Eu2SeS3 (Imm2); SOGGA; density of states within about 0.4 eV of the Fermi level: 1.513 states/eV per atom; spin polarisation near the Fermi level: 93.99 %; largest spin moment on one atom: 6.238 μB
molybdenum mononitride (#159), platinum incorporated on the molybdenum sublattice (Pt(Mo)) (site 1 of 2), substitution level 1/24; AM05; density of states within about 0.4 eV of the Fermi level: 0.386 states/eV per atom
AuPd₄Ca₅ (#123), neutral calcium on the palladium site (Ca(Pd)) (next to 8 Ca and 6 Pd), 40-site supercell; GGA-PBEsol; density of states within about 0.4 eV of the Fermi level: 0.410 states/eV per atom
InAg₆Sb (#139); GGA-PBEsol; density of states within about 0.4 eV of the Fermi level: 0.263 states/eV per atom